DFT results

- SiC (F-43m), Nb_Si at the C-core Lomer edge dislocation, Burgers vector 1/2⟨110⟩, line along ⟨110⟩, glide plane (001), core structure: 5/7 ring, one defect per 12.3 Å of line: r2SCAN meta-GGA (remark: this method missed its lab check in Si; the crystal between the cell's cores is strongly sheared) E_b to the dislocation (E_b > 0 attractive), E_F − E_VBM = 0.34 eV 1.35 eV, E_b to the dislocation (E_b > 0 attractive), E_F − E_VBM = 1.66 eV 1.87 eV